Simulation summary

SiGe (space group P3m1) by HSE → volume 21.4 Å^3/atom
Al₂S₂Te (space group I4₁md) by WC → E_f -0.90 eV/atom
rhombohedral Sb₂Te₃ (space group R3̄m), +1.2% shear strain between [1-100] and [11-20] by HSE06+D3(BJ) (remark: doubtful: the gap is so narrow that the bands may be crossed or inverted) → calculated bandgap energy 0.12 eV; vs observed: unstrained Sb2Te3 (R-3m): band gap 0.3 eV (300 K)
barium scandium tantalum oxide Ba₂ScTaO₆ (space group C2/m) by MACE-MPA-0 (machine-learned potential) → E_f -3.34 eV/atom
Sr3GaO (space group Pm-3m) by GGA-PBEsol (remark: without LO-TO splitting) → top zone-centre optical mode 241 1/cm
Ca₂LaSc intermetallic (space group P4mm) by GGA-PBEsol → C33 33.18 GPa, C44 20.52 GPa, directionally averaged bare plasma frequency 1.880 eV, intraband plasma frequency ωp (E ∥ ab) 1.888 eV, ħω_p,c 1.864 eV, directionally averaged resistivity–mean free path product 36.79 10⁻¹⁶ Ω m²
calcium rhodium fluoride CaRhF₆ (space group R3̄) by GGA-PBEsol → near-Fermi-level density of states (DOS, window half-width ≈ 0.2 eV) 0.916 states/eV per atom, spin polarisation in the vicinity of the Fermi level -98.57 %, maximum site-projected spin moment 0.587 Bohr magnetons
In₇As₂Sb₅ (space group R3m) by DFT-LDA (remark: doubtful: it includes the strain energy of another functional's geometry) → E_f -0.11 eV/atom
BaAu₂Ga intermetallic (space group R3̄m) by MS-B86bl → near-Fermi-level density of states (DOS, window half-width ≈ 0.2 eV) 0.410 states/eV per atom, average band velocity magnitude at EF 7.682 10⁵ m/s
zirconium molybdenum nitride ZrMoN₂ (space group P312) by TPSS → near-Fermi-level density of states (DOS, window half-width ≈ 0.4 eV) 0.320 states/eV per atom
NiCuSn₄ intermetallic (space group P4/mmm), +3.6% shear strain between [110] and [001] by HSE12s → near-Fermi-level density of states (DOS, window half-width ≈ 0.2 eV) 0.350 states/eV per atom, shear stress 0.710 GPa
Al₃GaC₂O₂ (space group Fmm2), -1.6% uniaxial strain along [010] by GGA-PBEsol (remark: without LO-TO splitting) → top zone-centre optical mode 803 1/cm